[DFT-r2SCAN] P substituting for Co at the coincidence interface of Si-terminated CoSi2(111) with β-Si3N4(0001), one impurity atom per 0.49 nm², near-coincidence match of 4:1 surface cells, in-plane rotation 0°, misfit accommodated by straining Si3N4 -1.2% and -1.2% (remark: not checked against measurements; an idealized interface, with no sites tried inside the Si3N4; the fracture surfaces are metastable): free-surface segregation energy (substitutional, bulk CoSi2 reference, solute on the CoSi2 fracture face, negative = binding) = -1.14 eV